First-principles data

GGA-PBE predicts that the (11-20) surface plane of rhombohedral MgScGaO4 [R3m] (film 8.3 angstroms in thickness) has a mean distance to the closest neighbouring atom of 1.956 Å, a distance between the top and bottom atomic planes of the slab of 6.971 Å and a shortest nearest-neighbor distance of 1.867 Å.
HSE06@PBE predicts that the (010) surface plane of monoclinic CSi2N4 [P21/m] (film 5.5 angstroms in thickness) has a calculated bandgap of 3.8 eV.
MACE-MPA-0 (machine-learned potential) gives monoclinic Lu4O3S3 [Pm] a heat of formation of -2.9 eV/atom.
r²SCAN gives the (010) surface plane of orthorhombic In2GaSb3 [Imm2] (film 20.3 angstroms in thickness) a CBM depth below vacuum of 4.2 eV.
GGA-PBE gives a W substitutional on In in rhombohedral InGaAl2O6 [R3] (substituted fraction x = 1/4) a substitution energy E_sub of 2.2 eV.
r²SCAN predicts that a slab model of the (100) surface of Al3P2As (slab thickness ca. 8 Å, Miller indices {110} in the underlying cubic lattice, Sb substitution at the outermost As positions) has a calculated Eg^dir of 1.771 eV.
GGA-PBEsol gives the (001) surface plane of B1 aluminium nitride (film 12.2 angstroms in thickness) a CBM depth below vacuum of 1.4 eV. When AlN (phase not stated) is measured, the electron affinity is 1.9 eV (clean surface, approximate).
rigid-ion Morse (force field) predicts that monoclinic Li2SiGeO5 [Cc] has a polycrystalline transverse sound velocity of 3.514 km s⁻¹ and an elastic-constant Debye temperature TD of 503.4 K.